According to HSE06 ΔSCF, a Si atom (bonded to 1 O at 1.64 Å and 3 Si at 2.30 to 2.33 Å; 2.4 Å into the Si from the interface) in a stack of SiO₂/Si(001) under 1.5% biaxial compressive strain (remark: atoms' shifts narrowly missed their lab check; one small model of the interface; the frozen core made Si's shifts 12% too large in test molecules) has a core-level Si 2p binding-energy shift (relative to the mean line inside the Si) of 0.53 eV.
According to HSE06 ΔSCF on r²SCAN geometries, a Na interstitial defect (Naᵢ) in diamond cubic silicon [Fd3̄m, #227] (charge +1, atom: Si with 4 Si at 2.32 to 2.44 Å and 1 Na at 2.50 Å, 2.5 Å from the defect) (remark: such values missed their lab check; one k-point can split like atoms by about 0.3 eV; the frozen core may make Si's shifts 10 to 20% too large) has a core-level Si 2p binding-energy shift (relative to the perfect crystal) of 0.52 eV.
According to PBEsol ΔSCF on r²SCAN geometries, a defect pair of Si-site Ge and the O self-interstitial (Ge_Si–Oᵢ) in alpha-quartz silica (charge -2, atom: Si with 5 O at 1.67 to 1.78 Å, 1.6 Å from the defect) (remark: such values missed their lab check; the frozen core may make Si's shifts 10 to 20% too large) has a core-level Si 2p binding-energy shift (relative to the perfect crystal) of -3.02 eV.
According to HSE06 ΔSCF on r²SCAN geometries, Si on B's site in BN [F-43m] (charge -1, atom: Si with 4 N at 1.69 to 1.77 Å and 2 B at 2.07 Å, part of the defect) (remark: such values missed their lab check; the frozen core may make Si's shifts 10 to 20% too large) has a core-level Si 2p binding-energy shift (relative to Si on B's site at charge +1) of -2.16 eV.
At the r²SCAN ΔSCF on HSE06 geometries level, a Si atom (bonded to 4 O at 1.61 to 1.64 Å; 2.8 Å from the defect's centre; 5.1 Å into the amorphous SiO2 from the interface) at an O vacancy (charge +2; 4.0 Å into the amorphous SiO2 from the interface) in a stack of SiO2 on 4H-SiC(11-20) (remark: atoms' shifts narrowly missed their lab check; one small model of the interface; the frozen core made Si's shifts 12% too large in test molecules) shows a core-level Si 2p binding-energy shift (relative to the same atom without the defect) of 1.26 eV.
At the HSE06 ΔSCF level, a Si atom (bonded to 1 H at 1.65 Å, 2 Si at 2.33 to 2.34 Å and 2 Ge at 2.37 to 2.56 Å; bonded to the added H; 7.5 Å into the Si0.75Ge0.25 from the Si0.75Ge0.25/SiO2 interface at the channel's upper face) at interstitial H (charge -1; 7.5 Å into the Si0.75Ge0.25 from the Si0.75Ge0.25/SiO2 interface at the channel's lower face) in a stack of HfO₂/SiO₂ on Si₀.₇₅Ge₀.₂₅(001) pseudomorphically strained to Si (remark: atoms' shifts narrowly missed their lab check; one small model of the interface; the alloy is an ordered stand-in; the frozen core made Si's shifts 12% too large in test molecules) shows a core-level Si 2p binding-energy shift (relative to the same atom without the defect) of -0.45 eV.
According to PBEsol ΔSCF on HSE06 geometries, a Si atom (bonded to 4 O at 1.59 to 1.76 Å; 1.8 Å from the defect's centre; 4.3 Å into the amorphous SiO2 from the interface at the Ga face (0001) of GaN) at an O vacancy (charge +2; 4.4 Å into the amorphous SiO2 from the interface at the Ga face (0001) of GaN) in a stack of SiO₂ on the polar planes of GaN (remark: atoms' shifts narrowly missed their lab check; one small model of the interface; includes a wider rearrangement of the stack; atoms move off their sites; the defect has rebonded away from its first site; the frozen core made Si's shifts 12% too large in test molecules) has a core-level Si 2p binding-energy shift (relative to the same atom without the defect) of 1.26 eV, an initial-state part of the Si 2p shift (relative to the same atom without the defect) of 1.39 eV and a final-state (screening) part of the Si 2p shift (relative to the same atom without the defect) of -0.13 eV.
According to HSE06 ΔSCF on r²SCAN geometries, a defect pair of antisite Si on the N sublattice and antisite Si on the N sublattice (SiN–SiN) in β-silicon nitride (charge 0, on the N site with 3 Si at 1.73 Å, atom: Si with 4 N at 1.74 to 1.76 Å, 3.6 Å from the defect) (remark: such values missed their lab check; the frozen core may make Si's shifts 10 to 20% too large) has a core-level Si 2p binding-energy shift (relative to the perfect crystal) of 0.22 eV.